Computed values

HSE06 on r2SCAN+rVV10 geometries gives antipolar o-HfO2 (Pbca) with 6.25% Ca cation substitution compensated by 3.12% vacancies on the O sublattice (epitaxial constraint: polar phase (111), biaxial strain +2%, orientation of lowest energy for this phase, 1 SQS, Hf30Ca2O62) (remark: not checked against measurements) a ΔE vs. polar Pca21 film of -6.9 meV per formula unit. r2SCAN+rVV10 predicts that t-ZrO2 (P42/nmc) (lattice-matched to the polar phase's (011) plane under +3% biaxial strain, in its own preferred orientation by energy) (remark: this method missed its lab check; the tetragonal cell is distorted, and is tetragonal only on average) has a ΔE vs. polar Pca21 film of 30.3 meV per formula unit.